{"formula": "amorphous InGaZnO4 (a-InGaZnO4)", "case": "In atom (bonded to 5 O; 3.30 Å from the defect) at interstitial H (charge +1; as a hydroxyl; nearest metals Ga at 2.5 Å, In at 2.6 Å, In at 2.8 Å, Zn at 2.8 Å and Ga at 2.8 Å)", "xc": "r2SCAN", "remark": "not checked against measurements; a learned potential made the glass; without the cell's charged background, about 0.2 eV higher per unit of positive charge; with the core hole its sign may differ", "ΔEB(In 1s, initial state) with respect to the pristine-film In average [eV]": 0.33, "change in the atom's initial-state In 1s binding energy on introducing the defect [eV]": 0.06}